First-principles data

r2SCAN predicts that Li2VO2(PO4) (Pna21) has a hole Frohlich coupling of 6.73 and a mean longitudinal polar phonon of 77 meV. r2SCAN+rVV10 and r2SCAN gives CsTbCdSe3 (Cmcm) a hole Frohlich coupling of 2.45, a hole polaron binding of 50 meV, a hole polaron mass of 1.2 m_e and a mean longitudinal polar phonon of 20 meV.